Calculated properties

low-density amorphous structure of InGaZnO<sub>4</sub> at 5.24 grams per cubic centimetre, O atom (bonded to 2 In and 1 Zn; 3.10 Å from the defect) at interstitial H (charge +1; as a hydroxyl; nearest metals Zn at 2.6 Å, Zn at 2.6 Å, In at 2.8 Å, In at 2.9 Å and Ga at 3.2 Å); r2SCAN meta-GGA (remark: not checked against measurements; a learned potential made the glass; without the cell's charged background, about 0.2 eV higher per unit of positive charge; with the core hole its sign may differ); initial-state oxygen 1s core-electron binding energy minus its mean value in the film without defects -0.12 eV; defect-induced initial-state shift in the O 1s binding energy of the same atom -0.06 eV
amorphous 1:3:2 indium-gallium-zinc oxide, O atom (bonded to 1 In and 2 Ga; 3.07 Å from the defect) at interstitial H (charge -1; as a hydroxyl; nearest metals Zn at 2.6 Å, Ga at 2.6 Å, Ga at 2.7 Å, In at 3.3 Å and In at 3.3 Å); r2SCAN meta-GGA (remark: not checked against measurements; a learned potential made the glass; metals trap two of the electrons, and in HSE06 such forms are almost never as stable as charge +1; without the cell's charged background, about 0.2 eV higher per unit of positive charge; with the core hole its sign may differ); initial-state oxygen 1s core-electron binding energy minus its mean value in the film without defects 0.06 eV; defect-induced initial-state shift in the O 1s binding energy of the same atom 0.23 eV